Calculated properties

missing nitrogen atom near the interface of Al₀.₅Ga₀.₅N coherently grown on GaN(0001), 4.2 Å deep in GaN from interface 1, the Ga-polar (0001) face of GaN in contact with Al₀.₅Ga₀.₅N, 4-fold Ga coordinated; hybrid DFT (HSE06) (remark: one site in one model; shallow levels aren't counted); stable charge with the Fermi level at the VBM of GaN: 3 e; stable charge with the Fermi level at the CBM of GaN: -1 e
Si₃H₈* dissociation into SiH₃SiH₂SiH₂* and H* on the Si-terminated (112) surface of tetragonal MoSi₂ with 5.6 preadsorbed I atoms per nm², slab cell with a surface area of 1.24 nm²; rev-vdW-DF2 (remark: this method missed its lab check on clean surfaces' barriers; the barrier may be far too high, as the path may not begin at the reactant's lowest pose; the surface itself rearranges; the layer rearranges into a higher form than its reference, and a lower one may exist; the search may have missed a lower arrangement of the layer); energy of the transition state relative to the gas-phase reactant: 0.73 eV
MoF6 adsorbed on bare bixbyite In2O3(111), coverage 0.56 per nm², reacted: split into MoOF5 (with O from the surface, on In) and F (on In), 1 Mo-F bond opened; ωB97M-V//r²SCAN+rVV10 (remark: not checked against measurements; other products may be lower); reactive adsorption energy from the gas (negative if exothermic): -4.26 eV
N2 adsorbed on 4H-SiC(0001), with one H on each top Si atom, coverage 1.02 per nm², intact; HSE06-D3//r²SCAN+rVV10 (remark: not checked against measurements); adsorption energy (negative if bound): -0.10 eV